formula & system & functional & remark & transition-state energy relative to that on the clean surface, both referenced to the gas phase [eV] \\
\hline
the reaction Ru(cymene)(chd)* → Ru(cyclo[C(C(CH3)2)CHCHC(CH3)CHCH])(chd)* + H* on Ru(0001) precovered with 7.5 O per nm² & 1.59 nm² cell, chd: 1,3-cyclohexadiene, cymene: p-cymene & RPBE//rev-vdW-DF2 & it binds differently on the clean surface & -0.08 \\
decomposition of surface-bound MoF$_5$ to surface-bound MoF$_4$ and F on Mo(110) with 3.6 coadsorbed C$_2$H$_5$ per nm² & 1.12 nm² cell & optB88-vdW//rev-vdW-DF2 & the same calculation in rev-vdW-DF2 missed its lab check on clean surfaces' barriers; the clean surface's value is doubtful & -0.09 \\
H$_2$O* → OH* + H* on EtCp-precovered Ir(111) (1.9 EtCp/nm²) & 1.61 nm² cell & optB88-vdW//rev-vdW-DF2 & the same calculation in rev-vdW-DF2 missed its lab check on clean surfaces' barriers; it binds differently on the clean surface; the clean surface's cell may differ in width & -0.06 \\
H$_2$* dissociation to 2 H* on the Rh(211) surface covered with 2.2 EtCp per nm² & 1.78 nm² cell & optB88-vdW//rev-vdW-DF2 & the same calculation in rev-vdW-DF2 missed its lab check on clean surfaces' barriers; the layer rearranges into a higher form than its reference, and a lower one may exist; the search may have missed a lower arrangement of the layer; it binds differently on the clean surface; the clean surface's cell may differ in width & 0.46 \\